formula; symmetry; case; experiment; functional; result
Sr2LuBiO6; C2/m, No. 12; (010) plane strained biaxially by -0.8%; -; DFT-HSE06; "lattice parameter along the a axis 10.10 Å; b-axis lattice constant 5.949 Å; cell parameter along the c axis 5.880 Å; ρ_calc 7.536 g/cm³; average nearest-neighbor distance 2.170 Å; smallest first-neighbour distance of lutetium 2.190 Å"
FeMnPtPd2Ni3; Pm; -; -; DFT-PBEsol; "lattice parameter along the a axis 4.546 Å; b-axis lattice constant 2.663 Å; cell parameter along the c axis 8.556 Å; ρ_calc 11.35 g/cm³; average nearest-neighbor distance 2.542 Å; interaxial angle β in the conventional cell 101.1 °"
AgInSe2; R-3m, No. 166; -; "a = 3.947, c = 19.884 Å (α-NaFeO2 type, 300 K, metastable high-pressure phase at 1 bar); AgInSe2 (chalcopyrite, I-42d): density 5.81 g/cm³ (X-ray)"; DFT-r2SCAN; "lattice parameter along the a axis 3.965 Å; cell parameter along the c axis 19.89 Å; ρ_calc 7.003 g/cm³; average nearest-neighbor distance 2.806 Å; smallest first-neighbour distance of indium 2.786 Å; maximum first-shell bond length around indium 2.786 Å"
ordered Sn0.5Ge0.5Se; C2/m, No. 12; -1% uniaxial deformation along [0001]; -; DFT-r2SCAN; "lattice parameter along the a axis 7.135 Å; b-axis lattice constant 4.122 Å; cell parameter along the c axis 7.086 Å; ρ_calc 5.907 g/cm³; average nearest-neighbor distance 2.874 Å; smallest first-neighbour distance of tin 2.972 Å"
NpCl4; I41/amd; -; a = 8.27, c = 7.47 Å (tetragonal), density 4.92 g/cm³; DFT-PBEsol; "lattice parameter along the a axis 8.187 Å; cell parameter along the c axis 7.504 Å; ρ_calc 5.003 g/cm³; average nearest-neighbor distance 2.613 Å"
Fe3CoPt2Ni2; Pmmm, No. 47; -1.5% uniaxial deformation along [100]; -; DFT-PBEsol; "lattice parameter along the a axis 3.599 Å; b-axis lattice constant 3.691 Å; cell parameter along the c axis 7.213 Å; ρ_calc 12.72 g/cm³; average nearest-neighbor distance 2.540 Å; smallest first-neighbour distance of iron 2.526 Å"
Zr2InN MAX phase; -; +1% uniaxial deformation along [0001]; "unstrained Zr2InN (MAX phase, P63/mmc): a = 3.27, c = 14.83 Å; unstrained Zr2InN (P63/mmc): density 7.53 g/cm³ (theoretical density from lattice parameters)"; DFT-r2SCAN; "lattice parameter along the a axis 3.283 Å; cell parameter along the c axis 15.04 Å; ρ_calc 7.361 g/cm³; average nearest-neighbor distance 2.491 Å; smallest first-neighbour distance of zirconium 2.275 Å; maximum first-shell bond length around zirconium 2.275 Å"
NbPt3; I4/mmm; -1.2% biaxial strain in the (001) plane; -; DFT-r2SCAN; "lattice parameter along the a axis 3.893 Å; cell parameter along the c axis 8.181 Å; ρ_calc 18.16 g/cm³; average nearest-neighbor distance 2.753 Å; smallest first-neighbour distance of platinum 2.753 Å; maximum first-shell bond length around platinum 2.824 Å"